r2SCAN meta-GGA predicts that the (0001) facet of rhombohedral Au3In3Sn (R-3) (11.3 Å film) has an E_surf of 0.49 J m-2. r2SCAN meta-GGA predicts that a tin dopant on an arsenic site in tetragonal HfCo4As2 (P42/mnm) (1 in 8) has an energy of substitution of 1.70 eV. DFT-LDA gives TiSe2 (P63/mmc) (remark: doubtful: it includes the strain energy of another functional's geometry) an enthalpy of formation of -1.13 eV atom⁻¹. GGA-PBEsol predicts that a gallium dopant on a zinc site in rhombohedral La2ZnCrO6 (R-3) (1 in 4) has a total spin magnetic moment of the cell of 9 μ_B and a maximum spin magnetic moment on a single atom of 1.866 μ_B. MS0 gives the (110) surface of RbAuSeS2 (C2/c) (10.9 Å film) (remark: doubtful: it includes the strain energy of another functional's geometry) an E_surf of 0.12 J m-2. DFT-LDA gives the (100) surface of orthorhombic CaVO3 (Pnma) (10.6 Å film) (remark: doubtful: it includes the strain energy of another functional's geometry) an E_surf of 1.61 J m-2. r2SCAN meta-GGA gives Nb substituting for Sn in chalcopyrite ZnSnAs2 (I-42d) (1 in 8) an a-axis lattice constant of 5.856 Å, a unit-cell edge length c of 11.74 Å, an average distance from the dopant site to its 4 nearest neighbors of 2.522 Å and a per-atom volume change ΔV/V0 of -0.551 %. HISS predicts that orthorhombic Hf2ZrIrAu2Al3 (Amm2) has an electronic density of states near the Fermi level (within about 0.4 eV) of 0.375 states/eV per atom. GGA-PBEsol gives the (1 0 0) facet of tetragonal ScNbSi (I4/mmm) (3.8 Å film) (remark: doubtful) an electronic density of states near the Fermi level (within about 0.2 eV) of 1.536 states/eV per atom. SCAN predicts that monoclinic ZrAlNb2C3 (Cm) has an electronic density of states near the Fermi level (within about 0.4 eV) of 0.332 states/eV per atom. GAM predicts that tetragonal HfCoGe2 (P4/nmm) has a computed energy band gap of 0.00 eV. HSE06 hybrid DFT predicts that the (1 0 0) facet of tetragonal Li4OBr2 (I4/mmm) (5.8 Å film) has an EA of 1.72 eV. GGA-PBEsol predicts that a cobalt dopant on a nickel site in hexagonal Ni6CuIn5 (P-6m2) (1 in 18) has an energy of substitution of 0.60 eV. vdW-DF3-opt2 predicts that a neutral zirconium vacancy defect (next to 1 Hf, 12 Zn and 3 Zr) in monoclinic HfZr2NbZn8 (Cm) (36-atom cell, from the pure elements) (remark: doubtful: it includes the strain energy of another functional's geometry) has a ΔEf of 1.79 eV. SevenNet-l3i5 (machine-learned potential) predicts that Rb2KTcO4 (I-4) has a Voigt–Reuss–Hill shear modulus of 6.78 GPa, an E_VRH of 18.64 GPa, a c11 of 51.82 GPa, a c12 of 14.30 GPa, a c13 of 19.14 GPa and a c33 of 26.11 GPa. GGA-PBEsol predicts that rhombohedral AgTlO2 (R-3m) has an atomic volume of 16.1 Å³ per atom.